Q: What does DFT-r2SCAN give for La2GdO4 in P-3m1?
A: The bulk modulus K is 98 GPa.

Task: estimate the r2SCAN+U result for PdNiCl4 in #10.
Answer: bulk modulus K 19 GPa

Q: What does DFT-PBEsol give for Zn5Fe3Ti4 in #187?
A: The bulk modulus K is 140 GPa.

Task: estimate the r2SCAN+rVV10 result for MgBeSi2N4 in I-4.
Answer: bulk modulus K 211 GPa

Q: What does DFT-r2SCAN give for Ru3Tc in #51?
A: The bulk modulus K is 337 GPa.

Q: What does DFT-r2SCAN give for NbTi2Zr in #191?
A: The bulk modulus K is 104 GPa.

Q: What does DFT-r2SCAN give for Zr2Ta2Mn3 in P3m1?
A: The bulk modulus K is 120 GPa.

Q: What does r2SCAN+U give for Co2Ti3VP6O24 in #146?
A: The bulk modulus K is 144 GPa.

Q: What does DFT-r2SCAN give for Sc2WCoOs4B2 in P4/mbm?
A: The bulk modulus K is 279 GPa.

Q: What does DFT-r2SCAN give for ZnMn3Nb3Si2 in #174?
A: The bulk modulus K is 154 GPa.

Task: estimate the DFT-r2SCAN result for Fe3GaGe2 in P6/mmm.
Answer: bulk modulus K 128 GPa

Q: What does DFT-r2SCAN give for ScZrMn3Co in Cm?
A: The bulk modulus K is 91 GPa.